Computed values

## low-density a-InGaZnO₄ model with ρ = 5.24 g·cm⁻³, O atom (neighbours Ga at 1.87 Å (which has 4 O), Ga at 1.87 Å (4 O), In at 2.20 Å (3 O); 3.92 Å from the defect) at an O vacancy holding one H (charge 0; as H on metal; the missing O was bonded to 1 In and 2 Zn; nearest metals Zn at 1.6 Å, Zn at 2.0 Å, In at 2.1 Å, Zn at 3.8 Å and In at 4.0 Å)
r²SCAN results
remark: a learned potential made the glass; it may ionize in a larger cell; this form is never the stable one in HSE06
s contribution to the local spin moment in the PAW sphere: 0.012 electrons
atomic p spin population (PAW sphere): 0.038 electrons

## Ga-Zn-O in the amorphous phase (Ga:Zn at. ratio 2:1), O atom (neighbours Ga at 1.85 Å (which has 4 O), Ga at 1.87 Å (3 O), Zn at 2.15 Å (5 O); 3.6 Å from the defect) at an O vacancy holding one H (charge 0; as H on metal; the missing O was bonded to 2 Ga and 1 Zn; nearest metals Ga at 1.8 Å, Ga at 1.9 Å, Zn at 3.3 Å, Ga at 3.3 Å and Ga at 3.3 Å)
r²SCAN results
remark: a learned potential made the glass; the structure isn't a minimum in HSE06; it may ionize in a larger cell; this form is never the stable one in HSE06
s contribution to the local spin moment in the PAW sphere: 0.007 electrons
atomic p spin population (PAW sphere): 0.062 electrons

## amorphous multicomponent oxide with In, Ga and Zn cations in a mole ratio of 5:1:6, In atom (neighbours O at 2.01, 2.05, 2.25 and 2.54 Å; nearest metal In at 3.24 Å; 2.13 Å from the defect) with the most spin in its sphere at an O vacancy (charge +1; the missing O was bonded to 2 In and 2 Zn; nearest metals Zn at 2.1 Å, In at 2.1 Å, Zn at 2.2 Å, In at 2.3 Å and Ga at 3.7 Å)
HSE06 on r2SCAN geometries results
remark: a learned potential made the glass; the structure isn't a minimum in HSE06; it may ionize in a larger cell; this form is never the stable one in HSE06
s contribution to the local spin moment in the PAW sphere: 0.098 electrons
atomic p spin population (PAW sphere): 0.057 electrons
d contribution to the atomic spin moment inside the PAW sphere: 0.011 electrons

## In-Ga-O in the amorphous phase (In:Ga at. ratio 1:2), Ga atom (neighbours O at 1.82, 1.88 and 1.98 Å; H at 2.13 Å; nearest metal Ga at 3.06 Å; 1.82 Å from the defect) with the most spin in its sphere at an O vacancy holding one H (charge 0; as H on metal; the missing O was bonded to 1 In and 2 Ga; nearest metals Ga at 1.8 Å, Ga at 1.9 Å, In at 2.5 Å, In at 3.3 Å and Ga at 3.4 Å)
HSE06 on r2SCAN geometries results
remark: a learned potential made the glass; this form is never the stable one in HSE06
s contribution to the local spin moment in the PAW sphere: 0.117 electrons
atomic p spin population (PAW sphere): 0.093 electrons
d contribution to the atomic spin moment inside the PAW sphere: 0.008 electrons

## Ga-Zn-O in the amorphous phase (Ga:Zn at. ratio 1:5), Ga atom (neighbours O at 1.90, 1.91, 1.92, 1.94 and 2.16 Å; nearest metal Zn at 2.75 Å; 4.41 Å from the defect) at an O vacancy (charge +1; the missing O was bonded to 1 Ga and 3 Zn; nearest metals Ga at 1.7 Å, Zn at 2.0 Å, Zn at 2.6 Å, Zn at 2.8 Å and Ga at 3.2 Å)
LAK on r2SCAN geometries results
remark: a learned potential made the glass; this form is never the stable one in HSE06
s contribution to the local spin moment in the PAW sphere: 0.001 electrons
atomic p spin population (PAW sphere): 0.002 electrons
d contribution to the atomic spin moment inside the PAW sphere: 0.001 electrons

## amorphous In-Ga-Zn oxide (In:Ga:Zn = 1:4:1), O atom (neighbours Ga at 1.98 Å (which has 6 O), Ga at 1.99 Å (4 O), In at 2.12 Å (4 O), In at 2.20 Å (5 O); 2.56 Å from the defect) at an O vacancy holding one H (charge 0; as H on metal; the missing O was bonded to 1 In and 2 Ga; nearest metals Ga at 1.7 Å, Ga at 2.1 Å, In at 3.0 Å, Ga at 3.2 Å and Ga at 3.3 Å)
HSE06 on r2SCAN geometries results
remark: a learned potential made the glass; it may ionize in a larger cell; this form is never the stable one in HSE06
s contribution to the local spin moment in the PAW sphere: 0.012 electrons
atomic p spin population (PAW sphere): 0.066 electrons

## amorphous multicomponent oxide with In, Ga and Zn cations in a mole ratio of 1:1:2, In atom (neighbours O at 2.07, 2.08, 2.11 and 2.12 Å; nearest metal Zn at 2.91 Å; 4.34 Å from the defect) at an O vacancy with one H 3.6 Å away (charge 0; as H on metal; the missing O was bonded to 1 In, 1 Ga and 2 Zn; the metals nearest to the vacant site are In at 2.0 Å, In at 2.0 Å, Zn at 2.1 Å, Ga at 2.6 Å and Zn at 3.3 Å)
HSE06 on r2SCAN geometries results
remark: a learned potential made the glass; it may ionize in a larger cell; this form is never the stable one in HSE06
s contribution to the local spin moment in the PAW sphere: 0.005 electrons
atomic p spin population (PAW sphere): 0.001 electrons
d contribution to the atomic spin moment inside the PAW sphere: 0.000 electrons

## amorphous multicomponent oxide with In, Ga and Zn cations in a mole ratio of 1:3:6, O atom (neighbours Zn at 1.85 Å (which has 3 O), In at 2.07 Å (4 O), Zn at 2.16 Å (4 O), Zn at 2.18 Å (5 O); 3.18 Å from the defect) at an O vacancy holding one H (charge 0; as H on metal; the missing O was bonded to 2 Ga and 2 Zn; nearest metals Ga at 1.8 Å, Ga at 2.1 Å, Zn at 2.5 Å, Zn at 2.9 Å and Zn at 2.9 Å)
HSE06 on r2SCAN geometries results
remark: a learned potential made the glass; this form is never the stable one in HSE06
s contribution to the local spin moment in the PAW sphere: 0.006 electrons
atomic p spin population (PAW sphere): 0.076 electrons

## amorphous multicomponent oxide with In, Ga and Zn cations in a mole ratio of 1:2:1, In atom (neighbours O at 2.11, 2.19, 2.19, 2.26, 2.29 and 2.35 Å; nearest metal Ga at 3.12 Å; 4.2 Å from the defect) at an O vacancy with one H 3.7 Å away (charge 0; as H on metal; the missing O was bonded to 1 In and 2 Ga; the metals nearest to the vacant site are In at 1.7 Å, Ga at 1.8 Å, In at 2.7 Å, Ga at 2.8 Å and Ga at 3.2 Å)
r²SCAN results
remark: a learned potential made the glass; it may ionize in a larger cell; this form is never the stable one in HSE06
s contribution to the local spin moment in the PAW sphere: 0.005 electrons
atomic p spin population (PAW sphere): 0.002 electrons
d contribution to the atomic spin moment inside the PAW sphere: 0.000 electrons